{"formula": "C₇H₈ClNOZn", "sg": "P2₁2₁2₁, No. 19", "xc": "r²SCAN+rVV10 shifted to the HSE06 gap", "n∞": 1.71, "high-frequency relative permittivity": 2.91, "optical constant n at 589 nm": 1.74, "long-wavelength birefringence": 0.126, "birefringence value (Δn) at λ = 589 nm": 0.134, "V-number": 30}
{"formula": "FeTi₂Ge₂", "sg": "C2/m, No. 12", "xc": "DFT (r2SCAN)", "number of 4p electrons per germanium atom in filled states": 3.2, "DOS-weighted average of E − EF over occupied Ge 4p states [eV]": -3.68}
{"formula": "VIn₃F₆", "sg": "Pnnm, No. 58", "xc": "r²SCAN+U", "number of 2p electrons per fluorine atom in filled states": 5.6, "VBM-referenced center of mass of the occupied F 2p partial DOS [eV]": -5.32}
{"formula": "Cu4Au3Ga2", "sg": "C2/m", "xc": "DFT (r2SCAN)", "EFG tensor eigenvalue Vzz for Ga [×10²¹ V/m²]": 2.06, "η of the EFG at Ga": 0.48, "unsigned quadrupole coupling constant (QCC) of Ga [MHz]": 8.53, "highest zero-field quadrupole resonance frequency of the Ga nuclei [MHz]": 4.42}
{"formula": "PtHfSi₂", "sg": "Cmcm, No. 63", "xc": "DFT (r2SCAN)", "intensity reflection coefficient at 450 nm [%]": 49, "intensity reflection coefficient at 550 nm [%]": 55, "intensity reflection coefficient at 633 nm [%]": 59, "intensity reflection coefficient at 650 nm [%]": 59}
{"formula": "V₄O₇F₅", "sg": "P1, No. 1", "xc": "r²SCAN+U", "CBM effective mass [mₑ]": 2.90}
{"formula": "Pd6Au2Ga", "sg": "P42/mnm", "xc": "DFT (r2SCAN)", "average volume per atom [Å^3/atom]": 15.4}
{"formula": "AlAg₉S₆", "sg": "P1, No. 1", "xc": "DFT (r2SCAN)", "nearest-neighbour Al–S distance [Å]": 2.24, "nearest-neighbour Ag–S distance [Å]": 2.47}
{"formula": "Sn₃Mg", "sg": "I4/mmm, No. 139", "xc": "DFT (r2SCAN)", "avg. Bader charge (Mg) [e]": 1.45, "avg. Bader charge (Sn) [e]": -0.48}
{"formula": "AgZnF5", "sg": "C2/c", "xc": "r²SCAN shifted to the HSE06 gap", "calculated excess of the optical onset over the energy gap [eV]": 0.38, "direct optical absorption onset E_onset at 10 μm⁻¹ [eV]": 1.99, "α_direct at λ = 589 nm [per μm]": 12, "maximum theoretical PV efficiency for a 0.5-micrometer-thick absorber (direct absorption only) [%]": 19.3}
{"formula": "CaSrGe", "sg": "P6̄2m, No. 189", "xc": "r²SCAN + spin-orbit coupling", "valence-band spin-splitting energy [meV]": 0.00, "spin splitting of the conduction band [meV]": 0.00}
{"formula": "Ru₂TaZr", "sg": "Fm3̄m, No. 225", "xc": "DFT (r2SCAN)", "optical dielectric constant (real part, 633 nm)": 13, "imaginary dielectric function ε2(633 nm)": 18}
{"formula": "InLa₅", "sg": "Cmmm, No. 65", "xc": "DFT (r2SCAN)", "average Bader volume per La atom [Å^3]": 32.9, "average Bader volume per In atom [Å^3]": 40.2}
{"formula": "Fr2AgScF6", "sg": "Fm-3m", "xc": "DFT (r2SCAN)", "energy separation between the two highest valence bands [eV]": 0.00}
{"formula": "KPaAs₂O₈", "sg": "P3̄m1, No. 164", "xc": "hybrid DFT (HSE06)", "calculated smallest valence-to-conduction band separation at the same k-point [eV]": 4.53, "calculated energy gap including spin-orbit interaction [eV]": 4.39, "calculated direct gap Eg,dir with spin-orbit coupling included [eV]": 4.40}
{"formula": "Mn₉Zn₂O₁₃", "sg": "P1̄, No. 2", "xc": "r²SCAN+U", "electron effective mass along [11̄0] [mₑ]": 0.97, "electron effective mass at 29° from [110] [mₑ]": 44}
{"formula": "Hg₂Ca", "sg": "P6/mmm, No. 191", "xc": "DFT (r2SCAN)", "bulk modulus K [GPa]": 46}
{"formula": "WV₂TlO₈", "sg": "C2/m, No. 12", "xc": "r²SCAN+U", "magnetic polarization J [T]": 0.057, "Fermi-level spin polarization [%]": 100}
{"formula": "CoNi₃S₄", "sg": "P4̄3m, No. 215", "xc": "DFT (r2SCAN)", "magnetic moment [μ_B/atom]": 0.19}
{"formula": "Al₂GaAg₂", "sg": "P3̄m1, No. 164", "xc": "DFT (r2SCAN)", "avg. Bader charge (Ag) [e]": -0.39, "avg. Bader charge (Ga) [e]": 0.09, "avg. Bader charge (Al) [e]": 0.35}
{"formula": "PdWNb₆", "sg": "I4/mmm, No. 139", "xc": "DFT (r2SCAN)", "remark": "metallic, and in good metals electrons carry most of the heat", "electronic heat conductivity λe at 300 K by the Wiedemann–Franz–Lorenz law [W/(m K)]": 32, "K/μ": 3.15, "longitudinal sound velocity vL [km s⁻¹]": 5.28, "vt [km s⁻¹]": 2.49, "average sound velocity [km s⁻¹]": 2.80, "T_Debye [K]": 322, "minimal lattice thermal conductivity (k_min) [W/(m K)]": 0.85}
{"formula": "RhCdKF₆", "sg": "Imma, No. 74", "xc": "DFT (r2SCAN)", "average Bader volume per K atom [Å^3]": 24.7, "average Bader volume per Cd atom [Å^3]": 14.5, "average Bader volume per Rh atom [Å^3]": 12.2, "average Bader volume per F atom [Å^3]": 15.9}
{"formula": "Ag₃RhCa₂", "sg": "R3̄m, No. 166", "xc": "DFT (r2SCAN)", "unscreened Drude plasma frequency ħω_p [eV]": 4.47, "smallest eigenvalue of the unscreened plasma frequency tensor [eV]": 4.41, "position of the lowest plasmon resonance [eV]": 8.87, "−Re(ε)/Im(ε) at a wavelength of 633 nm": 0.30, "solar absorptance αs (opaque) [%]": 36, "daylight transmittance of a 10 nm film [%]": 23}
{"formula": "V₂TiS₄", "sg": "C2/m, No. 12", "xc": "DFT (r2SCAN)", "number of 3d electrons per titanium atom in filled states": 2.7, "DOS-weighted average of E − EF over occupied Ti 3d states [eV]": -3.30, "number of 3d electrons per vanadium atom in filled states": 3.8, "DOS-weighted average of E − EF over occupied V 3d states [eV]": -1.80, "number of 3p electrons per sulfur atom in filled states": 4.7, "DOS-weighted average of E − EF over occupied S 3p states [eV]": -4.04}
{"formula": "HfCu₂TeSe₂", "sg": "C2/m, No. 12", "xc": "r²SCAN shifted to the HSE06 gap", "n∞": 3.23, "high-frequency relative permittivity": 10.4, "optical constant n at 589 nm": 3.88, "long-wavelength birefringence": 0.162, "birefringence value (Δn) at λ = 589 nm": 0.545, "direct optical absorption onset E_onset at 1 μm⁻¹ [eV]": 1.22}
{"formula": "Bi₅Y₄Ca", "sg": "Immm, No. 71", "xc": "r²SCAN+rVV10", "Ca 3d PDOS at EF (states/eV/Ca atom)": 0.13, "Y 4d PDOS at EF (states/eV/Y atom)": 0.16, "Bi 6s PDOS at EF (states/eV/Bi atom)": 0.003, "Bi 6p PDOS at EF (states/eV/Bi atom)": 0.32}
{"formula": "K2Ni(H2P2O7)2·2H2O", "sg": "P-1", "xc": "r²SCAN+U", "energy above the ground-state hull [meV/atom]": 0.0, "ρ_calc [g/cm³]": 2.47}
{"formula": "IrRhNiNb", "sg": "Pmmm, No. 47", "xc": "DFT (r2SCAN)", "absorptive part ε2 of the interband dielectric function averaged from 800 to 2500 nm": 34}
{"formula": "V₂SrNa₂O₇", "sg": "R32, No. 155", "xc": "DFT (r2SCAN)", "number of 3d electrons per vanadium atom in filled states": 3.0, "VBM-referenced center of mass of the occupied V 3d partial DOS [eV]": -2.65, "number of 2p electrons per oxygen atom in filled states": 4.9, "VBM-referenced center of mass of the occupied O 2p partial DOS [eV]": -1.58}
{"formula": "Fr₂MnFeC₆N₆", "sg": "Fm3̄m, No. 225", "xc": "DFT (r2SCAN)", "number of 2p electrons per nitrogen atom in filled states": 3.8, "VBM-referenced center of mass of the occupied N 2p partial DOS [eV]": -4.51}
{"formula": "In₃Ni₂La₃", "sg": "C2/m, No. 12", "xc": "DFT (r2SCAN)", "Drude plasma energy ħΩ_p [eV]": 2.03, "rms band velocity at the Fermi level [×10⁵ m/s]": 2.62, "λ × ρ0 [×10⁻¹⁶ Ω m²]": 34.8, "smallest principal plasma frequency [eV]": 1.64, "maximum plasma frequency [eV]": 2.20, "resistivity scaling figure of merit ρλ for the best axis [×10⁻¹⁶ Ω m²]": 28.9}
{"formula": "Sc2Hf2N3", "sg": "C2/m", "xc": "DFT (r2SCAN)", "nearest-neighbour Hf–N distance [Å]": 2.19, "nearest-neighbour Sc–N distance [Å]": 2.21}